formula; symmetry; case; theory; remark; defect formation enthalpy ΔH_f [eV]
Ge3Hf3Ta2; P6_3/mcm; neutral vacant Ta site (Va_{Ta}), 32-atom cell, from the pure elements; PBEsol; -; 1.6
ordered In0.5Ga1.5Se2Te; Cm; neutral vacant Te site (Va_{Te}) (next to 1 Ga and 2 In), 30-atom cell, from the pure elements; LDA; doubtful: it includes the strain energy of another functional's geometry; 1.8
Ge2La5Sn; Fmmm; neutral O in an interstitial position (O_{i}), 32-atom cell, from the pure elements; r2SCAN; -; -6.5
ordered YSe0.75S0.25; Pm-3m; neutral S-on-Se antisite (S_{Se}), 32-atom cell, from the pure elements; HSE06; doubtful: it includes the strain energy of another functional's geometry; -0.5
BiInSe2; R3m; neutral vacant Se site (Va_{Se}) (site 1 of 2), 28-atom cell, from the pure elements; PBEsol; doubtful; 1.9
Ta6TiW5; Immm; neutral Ti-on-W antisite (Ti_{W}) (site 1 of 3), 24-atom cell, from the pure elements; HSE06; doubtful: it includes the strain energy of another functional's geometry; 0.4
N7Ti3Zr4; P-1; neutral Ti-on-Zr antisite (Ti_{Zr}) (site 1 of 2), 28-atom cell, from the pure elements; MS2; doubtful: it includes the strain energy of another functional's geometry; 0.3
Cd4Hg3SeTe6; P1; neutral Te vacancy (site 1 of 6), 28-atom cell, from the pure elements; r2SCAN; -; 1.8
AgBr3Mn; C2/m; neutral Mn-on-Ag antisite (Mn_{Ag}), 30-atom cell, from the pure elements; PBEsol; -; 1.0
ordered PdTe1.5Se0.5; P2_1; neutral vacant Pd site (Va_{Pd}) (next to 2 Se and 4 Te), 24-atom cell, from the pure elements; rev-vdW-DF2; doubtful: it includes the strain energy of another functional's geometry; 1.0
antiperovskite Co3NPd; -; neutral Co-on-Pd antisite (Co_{Pd}), 35-atom cell, from the pure elements; PET-OMat-S (machine-learned potential); -; 0.2
As6Ga5In2P; R3m; neutral vacant In site (Va_{In}) (site 2 of 2), 42-atom cell, from the pure elements; MS-PBEl; doubtful: it includes the strain energy of another functional's geometry; 2.2
Hf2Sb3Zr3; P6_3/mcm; neutral interstitial Sb (Sb_{i}), 32-atom cell, from the pure elements; r²SCAN+D3(BJ)-ATM; -; -1.4
Y3Sc5N8; Pm; neutral N vacancy (site 1 of 8), 32-atom cell, from the pure elements; r2SCAN; -; 3.8
BeNi2Si; P4/mmm; neutral vacant Be site (Va_{Be}), 32-atom cell, from the pure elements; r2SCAN; -; 1.4
Pt7Ru5; Cm; neutral C in an interstitial position (C_{i}), 36-atom cell, Pt-rich; r2SCAN; -; 1.7
La2Cu3PtGe4; P-4m2; neutral La vacancy, 30-atom cell, from the pure elements; SG4; doubtful: it includes the strain energy of another functional's geometry; 5.2
Zn3Al2Te6; R3; neutral Al-on-Zn antisite, 33-atom cell, from the pure elements; PET-MAD-S 1.6 (machine-learned potential); -; 0.2
ordered Ba0.25Ca0.75Pd2; P3m1; neutral N in an interstitial position (N_{i}), 36-atom cell, from the pure elements; HSE06; doubtful: it includes the strain energy of another functional's geometry; 1.1
CaGa2PdPt; P4/nmm; neutral Ga-on-Ca antisite (Ga_{Ca}), 30-atom cell, from the pure elements; r²SCAN+D3(BJ); -; 2.7
Hf2MoPd; Fm-3m; neutral Pd-on-Mo antisite (Pd_{Mo}), 32-atom cell, from the pure elements; PBEsol; doubtful; -0.8
Al2Cu4HfSr; P-6m2; neutral Hf-on-Cu antisite (Hf_{Cu}) (11-fold site), 32-atom cell, from the pure elements; r²SCAN+D3(BJ)-ATM; -; 1.9
Al3In4P7; R3m; neutral O in an interstitial position (O_{i}), 42-atom cell, from the pure elements; PBEsol; -; -2.3
AsRhZr; P31m; neutral vacant As site (Va_{As}) (next to 3 Rh and 6 Zr), 27-atom cell, from the pure elements; PBEsol; -; 4.0
Al3CoNi2Ru2; R3m; neutral vacant Co site (Va_{Co}), 32-atom cell, from the pure elements; PBEsol; -; 1.3
Cs2Ag2ZrS3Se; P1; neutral Ag vacancy (site 1 of 2), 36-atom cell, from the pure elements; r2SCAN; -; 1.5
Cd4HgMgS6; Cm; neutral Hg-on-Cd antisite (Hg_{Cd}) (site 1 of 4), 36-atom cell, from the pure elements; r²SCAN+SOC; doubtful: it includes the strain energy of another functional's geometry; 1.2
AlCuIrZr; F-43m; neutral Al-on-Zr antisite (Al_{Zr}), 32-atom cell, from the pure elements; MACE-MPA-0 (machine-learned potential); -; 0.1
Al3Ca2Pt; P6_3/mmc; neutral vacant Ca site (Va_{Ca}), 36-atom cell, from the pure elements; HSE06; doubtful: it includes the strain energy of another functional's geometry; 2.0
H2O13Ti6; C2/m; neutral vacant Ti site (Va_{Ti}) (site 3 of 3), 42-atom cell, from the pure elements; r2SCAN; doubtful: two programs disagree under PBEsol; 13.6
MgZnSn3O8; Cm; neutral O vacancy (site 3 of 6), 26-atom cell, from the pure elements; HSE06; -; 3.9
ordered Ta1.5Nb1.5Pt; R32; neutral vacant Nb site (Va_{Nb}), 32-atom cell, from the pure elements; PBEsol; -; 2.5